DFT results

Crystal  Case  Theory  Remark  Result
niobium interstitial in amorphous TaC  geometry-optimized from the largest cavities, site average  DFT-r2SCAN  this method missed its lab check; a learned potential made the glass; an estimate, as the glass settled further at some sites; the glass settled further at some sites; other atoms move most in some hops; single hops understate the barrier to diffusion  E_sol at the saddle point of the easiest hop, referenced to bulk Nb 0.86 eV
tetragonal GeO2  Ni_Ge, spin-polarized, total moment 1 μB at charge state -1 and 2 μB at charge state -2  DFT-r2SCAN  this method missed its lab check  (2−/−) level relative to the valence band maximum 1.76 eV; (2−/−) level's depth below the conduction band minimum 0.74 eV
reaction [Al(C6H4O2)2(H2O)2]⁻(aq) + C6H4O2²⁻(aq) ⇌ [Al(C6H4O2)3]³⁻(aq) + 2 H2O  ligand, in any protonation state: catecholate  r²SCAN-D4/SMD//B3LYP-D4 with no outer waters  the same calculation in ωB97M-V/SMD missed its lab check; the method's mean absolute error on like measurements is 10.1 log units  log10 of the stability constant at 25 °C 20.8
third first-order saddle point for OH⁻-induced rupture of the Si-Si bond in a SiH2(SiH3)-SiH3 cluster representing silicon, in aqueous solution  no further explicit waters, etchant at 1 mol/L, associative path; at this point: H transfer  ωB97M-V/SMD//B3LYP-D4  -  central Si atomic charge (IAO) 0.86 e; IAO charge on the leaving Si 0.01 e
SiO2(101) (α-cristobalite, 4.9 single silanols/nm²)  band of the O-H stretch of OH bonded to Al (2 modes per cell) at the reacting site before the step Al-O-H* + HfCl4 → Al-O-HfCl3* + HCl (earlier: AlMe3 monomer binds at O-H and loses Me as CH4, then H2O replaces the grafted group's Me with OH, releasing CH4 (twice)), slab model with a cell area of 1.6 nm²  DFT-PBEsol  not checked against measurements  out-of-plane IR intensity per cell 57 km/mol
monoclinic HfO2  (Lu_Hf + Lu_Hf) complex, charge state -1, total spin 1/2, approximate point group C1  DD-PBE0 on HSE06 geometries  this charge is never the stable one  N↑ − N↓ summed over all Hf atoms -0.02 electrons; N↑ − N↓ summed over all Lu atoms 0.00 electrons; N↑ − N↓ summed over all O atoms 1.02 electrons
TiN(111) surface with every next-layer N site occupied by NH  reaction N-TiF3* + NH3 → N-TiF2(NH2)* + HF (co-reactant's ligand exchange; following N-H* + TiF4 → N-TiF3* + HF; the grafted Ti is bonded to one N of the surface), 0.93 nm² simulation cell  transition-state theory on r²SCAN+rVV10  this method missed its lab check on barriers; the products lie above the transition state  log10(k/s⁻¹) from the adsorbed state at 300 °C 2.3; log10(k/s⁻¹) from the adsorbed state at 400 °C 3.8
amorphous indium gallium zinc oxide with an atomic ratio of In:Ga:Zn = 2:1:3  In atom (neighbours O at 1.98, 2.05 and 2.06 Å; nearest metal Ga at 3.29 Å; 2.38 Å from the defect) at an O vacancy (charge +2; the missing O was bonded to 2 In and 2 Zn; nearest metals In at 2.4 Å, In at 2.4 Å, Zn at 2.6 Å, Zn at 3.4 Å and Zn at 3.5 Å)  r²SCAN ΔSCF  not checked against measurements; a learned potential made the glass; without the cell's charged background, about 0.2 eV higher per unit of positive charge  core-electron binding energy shift ΔCEBE of In 3d from the In mean in the defect-free film 1.20 eV